Calculated properties

| compound | system | theory | remark | result |
|---|---|---|---|---|
| the gas-phase protolysis MoH2Cp2 + HN(CH3)2 → MoH(N(CH3)2)Cp2 + H2 | - | ωB97M-V//ωB97X-D3(BJ) | this method missed its lab check on transition metals' reaction enthalpies | heat of reaction ΔH at 298 K 53.7 kJ mol⁻¹; ΔGr at 1 bar and 100 °C 72.6 kJ mol⁻¹; ΔGr at 1 bar and 200 °C 77.3 kJ mol⁻¹; ΔGr at 1 bar and 300 °C 81.7 kJ mol⁻¹; ΔGr at 1 bar and 400 °C 85.8 kJ mol⁻¹ |
| the gas-phase ligand exchange PtF6 + SiH3N(CH3)2 → Pt(N(CH3)2)F5 + SiH3F | - | ωB97M-V//ωB97X-D3(BJ) | not checked against measurements; spin-contaminated; a species has a lower, rearranged form; strong spin-orbit coupling is left out | heat of reaction ΔH at 298 K -407.2 kJ mol⁻¹; ΔGr at 1 bar and 100 °C -402.0 kJ mol⁻¹; ΔGr at 1 bar and 200 °C -400.7 kJ mol⁻¹; ΔGr at 1 bar and 300 °C -399.5 kJ mol⁻¹; ΔGr at 1 bar and 400 °C -398.3 kJ mol⁻¹ |
| gas-phase ligand-exchange reaction Mo(N(CH3)2)4 + SiH2I2 → Mo(N(CH3)2)3I + SiH2IN(CH3)2 | - | r2SCAN-D4//ωB97X-D3(BJ) | not checked against measurements | heat of reaction ΔH at 298 K -66.4 kJ mol⁻¹ |
| gas-phase proton-transfer reaction AlH2(CH3) + H2 → AlH3 + CH4 | - | CCSD(T)//ωB97X-D3(BJ) | - | heat of reaction ΔH at 298 K -13.9 kJ mol⁻¹ |
| (EtCp)Rh(CO)2 + HCOOH gas-phase protolysis to Rh(HCOO)(CO)2 + EtCpH | EtCpH: 1-ethylcyclopentadiene | ωB97M-V//ωB97X-D3(BJ) | this method missed its lab check on transition metals' reaction enthalpies | heat of reaction ΔH at 298 K 66.3 kJ mol⁻¹; ΔGr at 1 bar and 100 °C 64.3 kJ mol⁻¹; ΔGr at 1 bar and 200 °C 63.4 kJ mol⁻¹; ΔGr at 1 bar and 300 °C 62.4 kJ mol⁻¹; ΔGr at 1 bar and 400 °C 61.3 kJ mol⁻¹ |
| the gas-phase ligand exchange BBr3 + TiCl4 → BBr2Cl + TiBrCl3 | - | PW6B95-D3(BJ)//ωB97X-D3(BJ) | not checked against measurements | heat of reaction ΔH at 298 K -12.4 kJ mol⁻¹ |
| the gas-phase ligand exchange MoF5 + TiCl4 → MoClF4 + TiCl3F | - | r2SCAN-D4//ωB97X-D3(BJ) | not checked against measurements | heat of reaction ΔH at 298 K -28.1 kJ mol⁻¹ |
| gas-phase reaction of Mo(CH2CHCHCH2)2 with SiH4 giving the oxidative-addition product MoH(CH2CHCHCH2)2(SiH3) | - | PBE0-D3(BJ)//ωB97X-D3(BJ) | the same calculation in ωB97M-V missed its lab check on transition metals' reaction enthalpies; the bond is only partly broken in the product | heat of reaction ΔH at 298 K -151.2 kJ mol⁻¹ |